Crystal & Space group & Functional & Result \\
\hline
Zr2CdO (10-11) & P6_3/mmc, No. 194 & DFT-r2SCAN & surface formation energy 1.22 J/m2 \\
Ag2GeTe3 & Cc, No. 9 & r2SCAN+rVV10 & shear modulus 14 GPa; E 36 GPa \\
BaCaMg4N4 & P-3m1, No. 164 & DD-r2SCANH with spin-orbit coupling & E_g^dir − E_g (DD-r2SCANH) 0.34 eV \\
Ca10O(AsO4)6 & P-6 & DFT-r2SCAN & density ρ 3.57 g/cc; formation energy with respect to competing phases 11 meV/atom; cohesive energy per atom 5.18 eV/atom \\